Formula; Space group; Theory; Calculated energy gap [eV]
C12H16Cl4N2Pd; C2/m; DFT-HSE06; 3.50
Au4MnMg3; P4/mmm; DFT-r2SCAN; 0.00